- a regular Si-Si bond with added H and OH near the interface of nitrided SiO2 on Si(001), 1.2 Å into the Si from interface 1: DFT-r2SCAN (remark: one site in one model; a lower structure may be missing; not checked against measurements) binding energy (positive if bound) relative to a free H atom and a free OH radical (charge 0 before and after) 6.03 eV, binding energy (positive if bound) relative to a free H atom and a free OH radical (Fermi level at the VBM of Si) 6.03 eV, binding energy (positive if bound) relative to a free H atom and a free OH radical (Fermi level at mid-gap of Si) 6.03 eV, binding energy (positive if bound) relative to a free H atom and a free OH radical (Fermi level at the CBM of Si) 6.03 eV
- O vacancy with added H and OH near the interface of amorphous SiO2 on amorphous InGaZnO4 (model 2), in the amorphous SiO2, 1.7 Å away from interface 1: DFT-HSE06 (remark: one site in one model; includes a wider rearrangement of the stack; a lower structure may be missing; not checked against measurements) binding energy (positive if bound) relative to a free H atom and a free OH radical (Fermi level at the VBM of amorphous InGaZnO4) 3.46 eV, binding energy (positive if bound) relative to a free H atom and a free OH radical (Fermi level at mid-gap of amorphous InGaZnO4) 6.09 eV